At the MACE-MPA-0+D3(BJ) (machine-learned potential) level, Ba2CaPbTi4O12 (space group Fmm2) shows a maximum zone-centre phonon frequency ω_max of the modelled cell of 775.3 cm^-1.
According to EAM (force field), Co3PdNi2 (space group P3m1) has a second-order elastic constant C44 of 57.48 GPa, a Poisson's ratio (Hill) of 0.337, a polycrystalline longitudinal sound velocity of 5.261 km/s, a polycrystalline transverse sound velocity of 2.609 km/s and a Debye temperature (elastic) of 382.5 K.
According to TM, Ru4Cu3O12 (space group Im-3) has a DOS within ~0.4 eV of E_F of 0.696 states/eV per atom.
At the DFT-LDA level, the (100) surface of Ga5P2As2Sb (space group C2) (8.9 Å film) shows an ionization potential (IP) of 4.87 eV.